AuBO3 in C2/c by r2SCAN+rVV10 → density 7.35 g/cm³, energy above competing phases 83 meV/atom, cohesive energy 5.03 eV/atom